Cs2CaSnH6 (P4mm); r²SCAN with independent particles and r²SCAN's gap; ε∞ (IPA) 8.75; polarization anisotropy of the absorption onset 1.48 eV
NdZnPO (R-3m); r2SCAN; ρ 5.99 g/cm3; signed distance to the hull of all other phases (positive above) -94 meV atom⁻¹